First-principles data

With LDA+U, we obtain for the neutral O_i defect in BaMgAu2Zn2 in C2/m, No. 12 (24-atom cell) a density of states within about 0.4 eV of the Fermi level of 0.392 states/eV per atom.

With rev-vdW-DF2, we obtain for HfTi4Se5Te5 in P3m1, No. 156 a density of states within about 0.4 eV of the Fermi level of 0.487 states/eV per atom.